{"formula": "CSTiZr", "sg": "R3m", "case": "(11-20) surface, slab thickness = 8.4 Å", "xc": "RPBE", "remark": "doubtful: it includes the strain energy of another functional's geometry", "surface energy γ [J/m^2]": 1.74}
{"formula": "Be3ZnSSe3", "sg": "R3m", "xc": "MACE-MPA-0+D3(BJ) (machine-learned potential)", "arithmetic mean of the Voigt and Reuss shear moduli [GPa]": 44.59, "Young's modulus E in the Hill approximation [GPa]": 114.4, "elastic tensor component C11 [GPa]": 157.2, "elastic tensor component C12 [GPa]": 56.23, "elastic tensor component C13 [GPa]": 48.77, "elastic tensor component C33 [GPa]": 168.2}
{"formula": "L10 PtZn", "case": "(110) surface, slab thickness = 10.2 Å", "xc": "DFT-PBE", "surface energy γ [J/m^2]": 1.54}
{"formula": "anhydrite (CaSO4)", "sg": "Cmcm", "case": "Y substituting for Ca, 1 in 8", "xc": "DFT-PBEsol", "calculated largest spacing between adjacent energy levels near the Fermi level [eV]": 5.966, "calculated energy separation between the highest filled and lowest empty states [eV]": 0.000}
{"formula": "InGaAl3As5", "sg": "Imm2", "xc": "PET-OMAD-S (machine-learned potential)", "frequency of the lowest Γ-point optical mode (negative values denote imaginary frequencies) [cm-1]": 48.23}
{"formula": "orthorhombic MgN2Si", "sg": "Pna21", "case": "B_Si center, 12.5% B doping", "xc": "DFT-PBEsol", "net μ_spin per cell [μB]": 0.978, "maximum site-projected spin moment [μB]": 0.172}
{"formula": "HfGa2", "sg": "I41/amd", "case": "(001) surface, 6.3 Å film", "xc": "DFT-PBEsol", "work function φ [eV]": 4.13}
{"formula": "NiRu2", "sg": "P-3m1", "case": "Ag_Ni center, 11.1% Ag doping", "xc": "DFT (LDA)", "DOS near E_F (about ±0.4 eV) [states/eV per atom]": 1.277}